Calculated properties

Q: What does r²SCAN give for the (110) surface of KBaAlMoO6 in F-43m?
A: The ionization potential (IP) is 6.04 eV.